First-principles data

| compound | symmetry | case | functional | WF [eV] |
|---|---|---|---|---|
| Po2Ra3S3Sc | P63/mcm | (21-30) surface | r²SCAN+rVV10 | 2.35 |
| Zr2Ir | I4/mmm | (103) surface | PBE | 4.02 |
| NbTc | Pm-3m | (211) surface | PBE | 3.84 |
| PtTa2 | P4/nmm | (001) surface | r2SCAN | 4.88 |
| Cu2KS2 | I4/mmm | (103) surface | PBE | 4.39 |
| Er3Pt2 | C2/m | (20-3) surface | r2SCAN | 3.04 |
| Ag4Dy3Ge4 | Immm | (114) surface | r2SCAN | 4.14 |
| NiSb2Ti5 | I4/mcm | (100) surface | r2SCAN | 3.99 |